DFT results

1. unsupported 3-cation-layer slab model of the rutile (P42/mnm) TiO$_{2}$ (101) surface, bare: one-shot HSE06 on r2SCAN+rVV10 orbitals and geometries (remark: not checked against measurements; these methods wrongly put other TiO2 phases below rutile) energy relative to the bulk rutile (P42/mnm) phase 660.7 meV per cation